We ran r2SCAN+rVV10 with HSE06 band edges on I-4 Cu2ZnGeTe4(001) on Pm-3m ScF3(100) and found that its valence band lineup (film measured from the substrate) is 6.42 eV and its conduction band lineup (film measured from the substrate) is -1.98 eV.
We ran r2SCAN+rVV10 on hexagonal WC(11-20) with a hexagonal BN(0001) overlayer (remark: this method missed its lab check) and found that its out-of-plane static dielectric constant of the film is 3.25.
When tetragonal SnO(001) with a pyrite-type PdAs2(100) overlayer is calculated with r2SCAN+rVV10 (remark: this method failed a lab check: work of separation), the work of interfacial separation is 0.62 J/m2.
We ran a dielectric-dependent hybrid + spin-orbit coupling on the β-(AlxGa1−x)2O3 (x = 0.25)/β-Al1.5In0.25Ga0.25O3 heterojunction on β-Al1.5In0.25Ga0.25O3(001) (remark: this method failed a lab check: barrier for holes) and found that its valence band lineup (first layer measured from the second layer) is 0.269 eV.
We ran HSE06 + spin-orbit coupling on the Si1−xGex (x = 0.875)/ZnSe heterojunction on Ge(110) and found that its valence band lineup (first layer measured from the second layer) is 1.490 eV, its calculated band gap of the first layer is 0.767 eV and its calculated band gap of the second layer is 2.319 eV.
When NaCl-type LaBi(100) with an α-W(110) overlayer is calculated with r2SCAN+rVV10, the work of interfacial separation is 2.16 J/m2, the shortest interatomic distance across the interface is 2.86 Å and the work function of the film minus that of the substrate is 1.02 eV.
When the orthorhombic Rh2O3(010)/C-type Gd2O3(110) interface is calculated with r2SCAN+rVV10 with HSE06 band edges (remark: 4f levels left out), the valence band lineup (film measured from the substrate) is 0.67 eV and the conduction band lineup (film measured from the substrate) is -2.16 eV.
We ran r2SCAN+rVV10 on rhombohedral YOF(0001) with a hexagonal MoS2(0001) overlayer and found that its work of interfacial separation is 0.27 J/m2, its shortest interatomic distance across the interface is 2.94 Å and its interfacial dipole is 0.08 eV.
We ran r2SCAN with HSE06 band edges on the β-Ga2O3(001)/Ir interface (remark: this method failed its lab check) and found that its Schottky barrier to the conduction band is 1.36 eV and its Schottky barrier to the valence band is 2.83 eV. When Ir on Ga2O3 (β) is measured, the Schottky barrier for electrons is 1.29 eV (n-type, e-beam evaporated contact, ideality factor 1.45, I-V).
We ran DFT-r2SCAN on a crystalline Ta3Pt gate electrode on amorphous HfSiO4, interfacial oxygen 4.5 nm⁻² (remark: a learned potential made the glass) and found that its vacuum work function of the electrode cleaved from the insulator is 4.807 eV and its unrelaxed work of separation is 2.247 J/m2.
We ran DFT-r2SCAN on the Ge(001)/Ti3Rh5 interface and found that its areal energy density of the interface is 0.69 J/m2.
When the amorphous SiO2/largely crystalline HfO2 stack with an Sc–Ti oxide layer, 75% Sc and 25% Ti is calculated with r2SCAN with HSE06's opening (remark: a learned potential made the glass), the calculated slab band gap is 4.639 eV.
When the GaN/amorphous Ga2Ti2O7 interface is calculated with r2SCAN with hybrid band edges (remark: a learned potential made the glass), the ΔE_v (barrier for holes) is 0.915 eV.
When the Cu(001)/baddeleyite-structured ZrO2(−111) interface is calculated with r2SCAN+rVV10, the vertical distance across the interface is 1.66 Å.
When the InAlAs2(001)/ScCu2Ga interface is calculated with r2SCAN with HSE06 band edges (remark: this method failed its lab check), the Schottky barrier to the conduction band is 0.15 eV and the Schottky barrier to the valence band is 1.21 eV.
We ran DFT-r2SCAN on HfPd3 on Si(110) and found that its areal energy density of the interface is 0.82 J/m2.